Calculations on PtCu (Pm-3m) with GGA-PBEsol yield a density of states within about 0.2 eV of the Fermi energy of 1.046 states/eV per atom, an average Fermi velocity of 3.063 10⁵ m/s and a relative energy E_rel (reference: Amm2 structure) of -167.1 meV per atom.

Calculations on Li3In (Fm-3m) with revPBE yield a density of states within about 0.2 eV of the Fermi energy of 0.411 states/eV per atom, an average Fermi velocity of 8.364 10⁵ m/s, a G_VRH of 13.69 GPa, a Young's modulus (Voigt–Reuss–Hill average) of 34.43 GPa, a C11 of 30.58 GPa and a C12 of 20.19 GPa.

Calculations on Ti2CuAl3 (Cm) (+1.5% biaxial strain in the (010) plane) with GGA-PBEsol yield a density of states within about 0.2 eV of the Fermi energy of 0.750 states/eV per atom.

With TPSS, we obtain for In4N3As (Pmm2) (pressure: 5 GPa) a density of states within about 0.2 eV of the Fermi energy of 0.105 states/eV per atom.